Calculated properties

HSE06 run on Nb5Ta6(001) surface in C2/m, No. 12, 18.5 Å thick film finished: work function Φ = 3.80 eV
LDA run on ordered PbS0.4Se0.6(001) surface in Immm, No. 71, 10.6 Å thick film finished: work function Φ = 4.37 eV
LDA run on Co3Ni in P63/mmc, (0001) surface, 7.9 Å film finished: work function Φ = 5.25 eV
r2SCAN+rVV10 run on CoGe2Hf(100) surface in P4/nmm, No. 129, 11.3 Å thick film finished: work function Φ = 4.45 eV
LDA run on Pd2Ni6N, (111) film, about 8 Å thick (on the ordered crystal's own axes), with Co for the outermost Ni finished: work function Φ = 5.36 eV
r²SCAN run on Bi3AsTe3 in P21/m, (010) surface, 6.5 Å film finished: work function Φ = 4.06 eV
BEEF-vdW run on GaSn2Y6(10-10) surface in P-62m, No. 189, 7.1 Å thick film finished: work function Φ = 3.26 eV
r²SCAN run on PtRhRu2(110) surface in P4mm, No. 99, 7.6 Å thick film finished: work function Φ = 5.13 eV
v2-sregTM run on La2Rh3Zn in P63/mmc, (10-10) surface, 14.5 Å film finished: work function Φ = 2.96 eV
r²SCAN run on AsTeY(001) surface in Pnma, No. 62, 6.0 Å thick film finished: work function Φ = 4.56 eV
MVS run on GaRhSr(101) surface in P4/nmm, No. 129, 15.0 Å thick film finished: work function Φ = 3.72 eV
HSE06+D3(BJ) run on NbS6Sn2 in R-3, No. 148, sheet, 1 ML (remark: doubtful: the cells may differ in a second way, such as a distortion that only some of them made, so their differences needn't come from the stated change) finished: work function Φ = 6.07 eV
r²SCAN run on MgMoO6Te, vanadium-for-molybdenum substitution in a sheet, site fraction 1/4 finished: work function Φ = 8.06 eV
HISS run on Ir in P63/mmc, (0001) surface, 15.5 Å film finished: work function Φ = 5.83 eV; vs experiment: Ir (Fm-3m): work function = 5.46 eV
HSE06 run on InSr3Zn(001) surface in Cmcm, No. 63, 8.5 Å thick film finished: work function Φ = 2.94 eV
HSE06 run on nickel monoboride(110) surface in I41/amd, No. 141, 6.2 Å thick film finished: work function Φ = 5.53 eV
r²SCAN run on Nb3Ta4(0001) surface in R-3m, No. 166, 6.6 Å thick film finished: work function Φ = 3.78 eV
WC run on Co4Ga3Hf2(110) surface in C2/m, No. 12, 11.1 Å thick film (remark: doubtful) finished: work function Φ = 3.36 eV
LDA run on AsKRb2(11-20) surface in P63/mmc, No. 194, 14.6 Å thick film finished: work function Φ = 2.66 eV
MS-PBEl run on Au5Hf(010) surface in Cmmm, No. 65, 6.0 Å thick film finished: work function Φ = 4.89 eV
v2-sregTM run on MoPt4(110) surface in I4/mmm, No. 139, 5.8 Å thick film finished: work function Φ = 5.25 eV
HSE06 run on Al5Co4Pd(101) surface in P4/mmm, No. 123, 5.5 Å thick film finished: work function Φ = 4.18 eV
SG4 run on GeMg2PtSr(100) surface in I4mm, No. 107, 6.6 Å thick film finished: work function Φ = 3.22 eV
PBEsol run on IrSbAs in P21/c, (010) surface, 9.5 Å film finished: work function Φ = 4.85 eV
r²SCAN run on BBaPRu2(100) surface in I4mm, No. 107, 6.0 Å thick film finished: work function Φ = 3.67 eV
PBEsol run on NTiZr(010) surface in C2/m, No. 12, 6.3 Å thick film finished: work function Φ = 3.11 eV
HSE06 run on Mo4Si3W(101) surface in I4/mcm, No. 140, 8.7 Å thick film finished: work function Φ = 4.40 eV
PBEsol run on InCrO2 in R-3m, (11-20) surface, 7.5 Å film finished: work function Φ = 4.10 eV
HISS run on AgInZr2(110) surface in P4/mmm, No. 123, 8.8 Å thick film finished: work function Φ = 3.90 eV
r²SCAN run on RuZn3, (100) film, ~7 Å thick, outermost Zn replaced by Li (remark: doubtful) finished: work function Φ = 3.41 eV
vdW-DF-cx run on CuGa4Ir2Sr(11-20) surface in R-3m, No. 166, 8.5 Å thick film finished: work function Φ = 3.86 eV
HSE06 run on Ag2GaSiSr(100) surface in I4mm, No. 107, 4.4 Å thick film finished: work function Φ = 3.44 eV